Calculated properties

Compound; Space group; Case; Functional; Remark; Formation enthalpy [eV atom⁻¹]
orthorhombic Mn3Au3Sn2 intermetallic; Amm2; -; MACE-MPA-0 (machine-learned potential); -; 0.04
In2SeS; P-3m1; sheet, 1 layer; PET-OMat-S (machine-learned potential); doubtful: it includes the strain energy of another functional's geometry; -0.52
monoclinic CsRbTeSe4; Cm; -; GGA-PBEsol; -; -0.63
rhombohedral BiSbTe3; R3m; -; MACE-MPA-0+D3(BJ) (machine-learned potential); -; -0.20